Simulation summary

When F-43m 3C-SiC with In impurities filling 6.25% of the C sites (N_In = 3.0×10²¹ cm⁻³) (neutral dopants in a periodic supercell, undoped r2SCAN lattice parameters, without SOC) is calculated with LAK on r2SCAN geometries (remark: not checked against measurements), the band velocity relative to the undoped band's (corrected for the array's band folding, valence band, at the level that one hole per dopant would reach) is 0.99, the Bloch spectral weight retained by the unfolded valence band at the level corresponding to one hole per dopant is 56 %, the share of the band on In (valence band, at the level that one hole per dopant would reach) is 0.7 % and the share of the band on the replaced atom before doping (valence band, at the level that one hole per dopant would reach) is 4.5 %. When the Bi_Cu substitutional defect at the Σ5(210)[001] STGB in fcc Cu (bismuth at an areal density of one atom per 0.14 nm² of interface, tensile loading normal to the interface at 0 K, no transverse strain allowed, 30-site bicrystal with a minimum width of 3.6 Å and interfaces 12 Å apart) is calculated with PBEsol (remark: not checked against measurements), the gain in theoretical tensile strength over the clean boundary (negative if weakened) is -42.9 %. We ran r2SCAN+rVV10 on Mg/F co-substituted anatase TiO2 with 1 Mg on the Ti sublattice and 2 F on the O sublattice per 16 f.u. (stress-free C2 structure, lowest-energy arrangement identified, parent anatase axes, a ≤ b) (remark: not checked against measurements) and found that its lattice constant a is 3.782 angstrom, its unit-cell dimension b is 3.782 angstrom, its lattice constant c is 9.544 angstrom and its cell volume per formula unit is 34.13 Å^3. We ran transition-state theory on r2SCAN+rVV10 on the reaction SiHCl(g) + H* → SiH2Cl* (insertion in a surface bond) at a surface Ge atom next to Ge on Si(001)-(2×1):H (2.36 nm² surface cell) (remark: not checked against measurements; a lower path may exist) and found that its log10 k_ads→TS (k in s⁻¹) at 400 °C is 12.1.